Simulation summary

compound  space group  system  method  remark  result
RuB  P-6m2  N substituting for B, 12.5% N  PBEsol  -  D(E) averaged from about 0.4 eV below to about 0.4 eV above E_F 0.324 states/eV per atom
Ba2SrZn  P4/mmm  point defect Sr(Ba) (q = 0), 32 atoms per supercell  r²SCAN  -  D(E) averaged from about 0.4 eV below to about 0.4 eV above E_F 1.038 states/eV per atom
ordered CrW0.5Mo0.5N2  P3m1  -  HISS  -  D(E) averaged from about 0.4 eV below to about 0.4 eV above E_F 0.262 states/eV per atom
α-Cr5Al8  R3m  point defect Mn(Cr) (next to 3 Al and 9 Cr), on 1 of 10 sublattice sites  r²SCAN  doubtful  D(E) averaged from about 0.4 eV below to about 0.4 eV above E_F 0.506 states/eV per atom; electron spin polarization in an energy window around E_F -26.77 %; M_tot per cell 6.724 Bohr magnetons; maximum local spin moment 2.420 Bohr magnetons
W2Nb2V3CrC6  Pm  -  r²SCAN  -  D(E) averaged from about 0.4 eV below to about 0.4 eV above E_F 0.498 states/eV per atom
L21 Co2FeSi  -  point defect Sb(Si), on 1 of 8 sublattice sites  r²SCAN  doubtful  D(E) averaged from about 0.4 eV below to about 0.4 eV above E_F 0.415 states/eV per atom; electron spin polarization in an energy window around E_F -33.17 %
Pd5AuAs  P4/mmm  -  SCAN  -  D(E) averaged from about 0.4 eV below to about 0.4 eV above E_F 0.524 states/eV per atom
Zr4CO  Pnc2  -  r²SCAN+SOC  -  D(E) averaged from about 0.4 eV below to about 0.4 eV above E_F 0.681 states/eV per atom
Pt2AuTe3  P-3m1  point defect Se(Te), on 1 of 18 sublattice sites  HSE12  -  D(E) averaged from about 0.4 eV below to about 0.4 eV above E_F 0.252 states/eV per atom
Ti2Cr2C3N  R-3m  point defect V(Ti) (q = 0), 32 atoms per supercell  HSE06  -  D(E) averaged from about 0.4 eV below to about 0.4 eV above E_F 0.200 states/eV per atom; electron spin polarization in an energy window around E_F 43.64 %; M_tot per cell 13.78 Bohr magnetons; maximum local spin moment 2.176 Bohr magnetons
CaAg6Ga4  P-6m2  point defect Au(Ag) (10-fold site), on 1 of 18 sublattice sites  PBEsol  -  D(E) averaged from about 0.4 eV below to about 0.4 eV above E_F 0.358 states/eV per atom
ZrTi4Co  P4/mmm  Hf substituting for Zr, 1 in 4  HSE06  -  D(E) averaged from about 0.4 eV below to about 0.4 eV above E_F 0.809 states/eV per atom; electron spin polarization in an energy window around E_F 1.95 %; M_tot per cell 1.27 Bohr magnetons; maximum local spin moment 1.624 Bohr magnetons